Simulation summary

We ran r²SCAN on tetragonal Cu₆NiPt (P4/mmm, no. 123) and found that its unit cell dimension a is 3.635 Å, its cell length c is 7.166 Å, its calculated density is 11.14 g/cm³ and its mean nearest-neighbour (NN) spacing is 2.514 Å.

When rhombohedral MgRh₅ (R32, no. 155) (pressurized to 6 GPa) is calculated with r²SCAN, the unit cell dimension a is 4.685 Å, the cell length c is 12.95 Å, the calculated density is 10.91 g/cm³, the mean nearest-neighbour (NN) spacing is 2.634 Å, the shortest center-to-vertex distance in the Mg coordination polyhedron is 2.665 Å and the maximum distance from Mg to its first-shell neighbors is 2.705 Å.

We ran GGA-PBEsol on tetragonal Co₃Mo (I4/mmm, no. 139) and found that its unit cell dimension a is 3.557 Å, its cell length c is 7.100 Å, its calculated density is 10.09 g/cm³, its mean nearest-neighbour (NN) spacing is 2.513 Å and its mean nearest-neighbour (NN) distance of molybdenum for a coordination number of 12 is 2.513 Å.

We ran HSE on rhombohedral MgPb₄S₅ (R3̄m, no. 166) (pressurized to 2 GPa) and found that its unit cell dimension a is 4.057 Å, its cell length c is 50.47 Å, its calculated density is 7.020 g/cm³, its mean nearest-neighbour (NN) spacing is 2.858 Å, its shortest center-to-vertex distance in the Mg coordination polyhedron is 2.697 Å and its maximum distance from Mg to its first-shell neighbors is 2.697 Å.

When rhombohedral BiS₂Tl (R3m, no. 160) is calculated with r²SCAN, the unit cell dimension a is 4.081 Å, the cell length c is 22.96 Å, the calculated density is 7.182 g/cm³ and the mean nearest-neighbour (NN) spacing is 2.900 Å.

We ran r²SCAN on tetragonal La₂MgO₆Si (I4/m, no. 87) (+2.4% biaxial strain parallel to (001)) and found that its unit cell dimension a is 5.504 Å, its cell length c is 7.531 Å, its calculated density is 6.205 g/cm³, its mean nearest-neighbour (NN) spacing is 1.970 Å, its shortest center-to-vertex distance in the Si coordination polyhedron is 1.765 Å and its maximum distance from Si to its first-shell neighbors is 1.831 Å.

We ran r²SCAN on monoclinic Al₂As₄In₄NSb (Pm, no. 6) and found that its unit cell dimension a is 7.194 Å, its cell length b is 4.100 Å, its cell length c is 10.18 Å, its calculated density is 5.247 g/cm³, its mean nearest-neighbour (NN) spacing is 2.426 Å and its lattice parameter β (conventional cell) is 90.03 degrees.

We ran r²SCAN on orthorhombic C₃V₄ (Cmmm, no. 65) and found that its unit cell dimension a is 5.755 Å, its cell length b is 8.239 Å, its cell length c is 2.912 Å, its calculated density is 5.769 g/cm³, its mean nearest-neighbour (NN) spacing is 2.016 Å and its shortest distance between vanadium and a neighbouring atom is 1.995 Å.

When La2O2ClI (P4mm) is calculated with r²SCAN, the unit cell dimension a is 4.125 Å, the cell length c is 8.165 Å, the calculated density is 5.644 g/cm³ and the mean nearest-neighbour (NN) spacing is 2.699 Å.

We ran GGA-PBEsol on trigonal MgPb₂Se₃ (P3̄m1, no. 164) (+2.4% biaxial strain parallel to (0001)) and found that its unit cell dimension a is 4.257 Å, its cell length c is 10.06 Å, its calculated density is 7.104 g/cm³, its mean nearest-neighbour (NN) spacing is 2.933 Å, its shortest center-to-vertex distance in the Mg coordination polyhedron is 2.829 Å and its maximum distance from Mg to its first-shell neighbors is 2.829 Å.

When tetragonal MnTe (I4̄m2, no. 119) is calculated with HSE, the unit cell dimension a is 4.528 Å, the cell length c is 6.329 Å, the calculated density is 4.672 g/cm³ and the mean nearest-neighbour (NN) spacing is 2.762 Å. Experiment gives MnTe (hexagonal, P63/mmc) a density of 6 g/cm³ (298 K).

When zircon-type O₄VY is calculated with r²SCAN, the unit cell dimension a is 7.131 Å, the cell length c is 6.296 Å, the calculated density is 4.229 g/cm³, the mean nearest-neighbour (NN) spacing is 1.810 Å and the mean nearest-neighbour (NN) distance of yttrium for a coordination number of 8 is 2.370 Å. As measured, it has a = 7.118, c = 6.289 Å (zircon type, single crystal) and a density of 4.22 g/cm³ (298 K).